Calculated properties

MgTiPtIr (space group F-43m) | DFT (r2SCAN) | E_f: -0.84 eV/atom
BaPdAlGa (space group R3m) | r2SCAN+SOC | E_f: -0.59 eV/atom
Mg3Sc3Rh2 (space group P-62m) | r2SCAN+rVV10 | E_f: -0.49 eV/atom
Cd5S2Te3 (space group Imm2) | PBEsol+D3 | E_f: -0.42 eV/atom